MoSi₂ (space group I4/mmm), random distribution of silicon vacancies, 3.2 defects per 100 lattice sites, i.e. 5% of the Si sublattice, static lattice, directionally averaged by LDA + Kubo-Greenwood on PBEsol geometries (remark: not checked against measurements; the host has few or slow carriers, so it may be off severalfold) → residual electrical resistivity 138 μΩ cm, specific residual resistivity of the defects ρ0/c 43 μΩ cm per % of sites
HfN (space group Fm-3m), randomly placed Si atoms on Hf sites, 12.0 per 100 lattice sites, or 24% of the Hf sites, atoms at rest, averaged over directions by LDA + Kubo-Greenwood on PBEsol geometries (remark: not checked against measurements; the lattice partly rebuilt itself on relaxing; not fully relaxed) → residual electrical resistivity 167 μΩ cm, specific residual resistivity of the defects ρ0/c 14 μΩ cm per % of sites
Re2Al (space group I4/mmm), randomly placed Al atoms on Re sites, 6.2 per 100 lattice sites, or 9% of the Re sites, atoms at rest, averaged over directions by PBEsol + Kubo-Greenwood (remark: not checked against measurements) → residual electrical resistivity 175 μΩ cm, specific residual resistivity of the defects ρ0/c 28 μΩ cm per % of sites
AlTi (space group P4/mmm), aluminum atoms randomly occupying titanium lattice sites, 2.9 defects per 100 lattice sites, i.e. 6% of the Ti sublattice, static lattice, directionally averaged by r²SCAN + Kubo-Greenwood on PBEsol geometries (remark: not checked against measurements) → residual electrical resistivity 39.8 μΩ cm, specific residual resistivity of the defects ρ0/c 14 μΩ cm per % of sites